Formula & System & Theory & Remark & Result \\
\hline
reaction Al(C2H5)2(acac)* → Al(C2H5)(acac)* + C2H5* on Al/Ir-terminated IrAl(110) & acac: acetylacetonate & harmonic transition-state theory on rev-vdW-DF2 & this method missed its lab check on barriers & log10 of the backward rate constant in site⁻¹ s⁻¹ at 300 °C and unit coverages 2.6; log10 of the reactive sticking coefficient at 300 °C 0.0 \\
CH$_{3}$CH(CH$_{3}$)NCHCHNC(CH$_{3}$)CH$_{3}$(ads) → CH$_{3}$CH(CH$_{3}$)NCHCHNC(CH$_{2}$)CH$_{3}$(ads) + H(ads) on NiSi(111) with mixed Ni/Si termination & - & harmonic transition-state theory on rev-vdW-DF2 & this method missed its lab check on barriers & log10 of the backward rate constant in site⁻¹ s⁻¹ at 300 °C and unit coverages -1.2 \\
SiH$_{3}$SiH$_{2}$(ads) → SiH$_{3}$(ads) + SiH$_{2}$(ads) on Ru(10-15) & - & harmonic transition-state theory on r2SCAN+rVV10//rev-vdW-DF2 & the same calculation in rev-vdW-DF2 missed its lab check on barriers; a lower path, on which other bonds change too, may exist & log10 of the backward rate constant in site⁻¹ s⁻¹ at 300 °C and unit coverages 3.8 \\
the reaction MoF5* + SiI3* → MoF4* + SiFI3* on Si-terminated Mo3Si(110) & - & harmonic transition-state theory on RPBE//rev-vdW-DF2 & a bond is so stretched that an adsorbate may be little more than its pieces & log10 of the backward rate constant in site⁻¹ s⁻¹ at 300 °C and unit coverages -6.2 \\